Calculated properties

Calculations on a neutral rhodium-site vacancy (V_Rh) in Al₃NiRhIr in P3m1, no. 156 (36-atom cell, from the pure elements) with PBEsol yield a formation energy E_f of 1.51 eV.
With EAM (force field), we obtain for Ni₂Co₇ in P3̄1m, no. 162 a V/N of 11.5 Å³/atom.
With r2SCAN+SOC, we obtain for Mo₄W₂Nb in I4mm, no. 107 a density of states N(E) averaged over approximately E_F ± 0.2 eV of 0.388 states/eV per atom.
Calculations on BaCs₂I₄(010) surface in C2/m, no. 12 (5.1 Å film) with PBEsol yield an EA of 2.01 eV.
With PBEsol+DMFT, we obtain for a zirconium dopant on a tantalum site (Zr_Ta) (site 2 of 2) in MoW₄Ta₃ in P4/mmm, no. 123 (1 in 12) a maximum long-time d-shell magnetic moment in the paramagnetic phase of 0.016 μ_B and a maximum short-time (τ = 0) d-shell moment of 1.723 μ_B.
With PBEsol, we obtain for Ag₂BeSiTeSe₃ in P1, no. 1 a photon energy at which the absorption coefficient reaches 10 μm⁻¹ of 2.080 eV, a R at 589 nm of 36.34 %, a RI at 589 nm of 3.959, an extinction coefficient at 589 nm of 0.534, a RI at 193 nm of 1.900 and an extinction coefficient at 193 nm of 2.025.
With HSE06, we obtain for Ga₃Mn₂(110) surface in P4/m, no. 83 (8.5 Å film) a magnetic moment per atom of 1.57 μ_B/atom.
With r2SCAN+rVV10, we obtain for NiSn₂F₆(101̄0) surface in P3̄, no. 147 (20.3 Å film) a largest local magnetic moment (spin contribution) of 1.757 μ_B.